At the PET-MAD-S 1.6 (machine-learned potential) level, a lead atom occupying a germanium lattice site (PbGe) (4-fold site) in PtCa2Ge2 (C2/m) (on 1 of 12 sublattice sites) shows a ΔE_sub of 0.6 eV.